DFT results

Calculations on an O atom (bonded to 2 In and 1 Zn; 2.97 Å from the defect) at an O vacancy holding two H (charge 0; as two H on metals; the missing O was bonded to 3 In and 1 Zn; nearest metals In at 2.1 Å, In at 2.3 Å, Zn at 2.3 Å, In at 2.4 Å and Zn at 2.9 Å) in amorphous form of InGaZnO4 with HSE06 on r2SCAN geometries (remark: such values missed their lab check; a learned potential made the glass; includes a lasting rearrangement of the glass; the sign means little, as η is near 1) yield a ¹⁷O quadrupole coupling constant (C_Q) of 4.13 MHz.